Simulation summary

With PBEsol, we obtain for the (11-20) facet of MgPbSSe (R3m, No. 160) (film 8.0 angstroms in thickness) an E<sub>vac</sub> − E<sub>CBM</sub> of 3.3 eV. Calculations on the (100) facet of GaCu<sub>2</sub>BS<sub>4</sub> (I-4, No. 82) (film 5.1 angstroms in thickness) with PBE+D3(BJ) yield an E<sub>vac</sub> − E<sub>CBM</sub> of 4.7 eV. Calculations on the (101) facet of defect stannite zinc thiogallate (film 4.7 angstroms in thickness) with HSE06@PBE yield an E<sub>vac</sub> − E<sub>CBM</sub> of 3.8 eV. Calculations on the (100) facet of ordered Mg<sub>0.2</sub>Cd<sub>0.8</sub>S<sub>0.2</sub>Se<sub>0.8</sub> (Imm2, No. 44) (film 4.3 angstroms in thickness) with PBEsol yield an E<sub>vac</sub> − E<sub>CBM</sub> of 3.8 eV.